We ran vdW-DF2 on Sc replacing Ir (ScIr) in rutile-type IrO2 (1 of 8 replaced) and found that its DOS near E_F (about ±0.4 eV) is 0.476 states/eV per atom. When neutral antisite Ag on the Ti sublattice (AgTi) (next to 3 Ag, 5 Al, 4 Cu and 4 Ti) in Ti2AgCuAl2 [Amm2] (36 atoms per supercell, pure elements as reference) is calculated with PET-OMat-S (machine-learned potential), the energy of formation is 0.46 eV. When a (110)-oriented Mg4Ga2N surface [I4_1/amd] (4.5 Å slab) is calculated with DFT-r2SCAN, the E_surf is 1.16 J/m2. We ran MS1 on a neutral Zn vacancy (next to 1 S and 3 Se) in Zn5SSe2Te2 [Cm] (30-atom cell, from the pure elements) (remark: doubtful: it includes the strain energy of another functional's geometry) and found that its energy of formation is 2.93 eV. When a (100)-oriented Sr2CdSb2 surface [Cmc2_1] (7.1 Å slab) is calculated with r²SCAN+SOC (remark: doubtful: it includes the strain energy of another functional's geometry), the E_surf is 0.78 J/m2. We ran r²SCAN+rVV10 on a neutral In vacancy (VIn) in In4Sn5 [I4/mmm] (27 atoms/cell) and found that its DOS near E_F (about ±0.4 eV) is 0.451 states/eV per atom. We ran r²SCAN+D3(BJ)-ATM on a neutral Sr vacancy in SrAgO2 [P4/mmm] (32-atom cell) and found that its DOS near E_F (about ±0.4 eV) is 0.244 states/eV per atom. We ran DFT-PBEsol on TiNbSi [P-62m] and found that its bulk elastic modulus is 181 GPa. When Zn replacing Co (ZnCo) in ScNbCo4 [F-43m] (1 of 16 replaced) is calculated with DFT-r2SCAN, the DOS near E_F (about ±0.4 eV) is 1.202 states/eV per atom. When P substituting for N (site 3 of 6) in ScAlN2 [Pm] (1 in 12) is calculated with AM05 (remark: doubtful: it includes the strain energy of another functional's geometry), the ΔE_sub is 4.54 eV. When the (10-10) surface of Zr3PtCu2Al3 [P-62m] (5.7 Å film) is calculated with DFT-PBEsol, the calculated band-gap energy is 0.00 eV. When a neutral Ir vacancy (5-fold site) in La2TiIr3Si4 [P-4m2] (30-atom cell) is calculated with HISS, the DOS near E_F (about ±0.4 eV) is 0.445 states/eV per atom. We ran DFT-r2SCAN on a sheet of NbSn2S6 and found that its electron work function is 5.76 eV. We ran DFT-r2SCAN on Br replacing F (BrF) (next to 1 Mg and 2 Mn) in MgMnF4 [P2_1/c] (1 of 24 replaced) and found that its total magnetization of the cell is 0.000 μB and its maximum local spin moment is 4.439 μB. We ran rev-vdW-DF2 on a (010)-oriented Hf2Mo3Si4 surface [P2_1/c] (6.7 Å slab) and found that its DOS near E_F (about ±0.2 eV) is 0.552 states/eV per atom. We ran DFT-HSE06 on YIr2O6 [P-31m] (remark: not the ground state) and found that its maximum local spin moment is 0.762 μB. We ran r²SCAN+D3(BJ) on a 2D form of NbW4S10 [Cm] (1 monolayer) and found that its enthalpy of formation is -0.96 eV per atom. We ran DFT-PBEsol on a (001)-oriented ScRhAs surface [Pnma] (7.5 Å slab) and found that its E_surf is 1.85 J/m2. We ran DFT-PBEsol on a neutral Se vacancy (VSe) in Ni3Bi2Se2 [I2_13] (28 atoms per supercell, pure elements as reference) and found that its energy of formation is 2.01 eV. We ran DFT-HSE06 on a neutral In vacancy (VIn) (next to 4 As) in In8PAs6Sb [Fmm2] (32 atoms per supercell, pure elements as reference) (remark: doubtful: it includes the strain energy of another functional's geometry) and found that its energy of formation is 4.38 eV. When Au substituting for Al in chalcopyrite CuAlS2 [I-42d] (1 in 8) is calculated with DFT-PBEsol, the ΔE_sub is 3.41 eV. We ran DFT-PBEsol on Nb replacing Co (NbCo) in CsCl-type CoSi (6.25% Nb doping) and found that its unit-cell edge length a is 2.792 Å, its mean dopant-site bond length (CN = 8) is 2.505 Å and its per-atom volume change ΔV/V_0 is 3.495 %. When YB2C [Pbam] is calculated with PET-OMAD-S (machine-learned potential), the mean atomic volume is 10.5 Å3/atom. We ran DFT-r2SCAN on a (001)-oriented MgBi2O6 surface [P4_2/mnm] (19.6 Å slab) and found that its electron affinity χ is 6.49 eV.